When Sc$_{4}$Co$_{2}$RhGa [R$\bar{3}$m] is calculated with r²SCAN, the bulk modulus is 105 GPa.
We ran r²SCAN on Ba$_{3}$Al$_{2}$ZrO$_{8}$ [P$\bar{3}$m1] and found that its bulk modulus is 110 GPa.
We ran r²SCAN+rVV10 on Ta$_{2}$W$_{2}$O$_{11}$ [R$\bar{3}$m] and found that its bulk modulus is 59 GPa.
When SrCoP [P4/nmm] is calculated with r²SCAN+rVV10, the bulk modulus is 43 GPa.
We ran r²SCAN on Zr$_{4}$SbAsP$_{2}$ [P$\bar{6}$m2] and found that its bulk modulus is 128 GPa.
When Mg$_{3}$InN [Pm$\bar{3}$m] is calculated with r²SCAN, the bulk modulus is 77 GPa.
We ran r²SCAN on YScNi$_{2}$B$_{2}$C$_{2}$ [P4mm] and found that its bulk modulus is 176 GPa.
When Mg2AgGa2Al2 [C2/m] is calculated with r²SCAN, the bulk modulus is 57 GPa.
We ran r²SCAN on WCrPt$_{6}$ [P4/mmm] and found that its bulk modulus is 256 GPa.
When Sn$_{2}$SeS$_{3}$ [P$\bar{1}$] is calculated with r²SCAN+rVV10, the bulk modulus is 34 GPa.
We ran r²SCAN on antiperovskite Ti$_{3}$TlC and found that its bulk modulus is 155 GPa.
We ran r²SCAN on Mg9InGa2 [P4/mmm] and found that its bulk modulus is 47 GPa.